We ran HSE06 on a Ni-for-Au substitution (NiAu) in trigonal Y₃AuZn₂ intermetallic in P-3m1 (sublattice concentration 1/6) and found that its density of states N(E) averaged over approximately EF ± 0.4 eV is 0.543 states/eV per atom.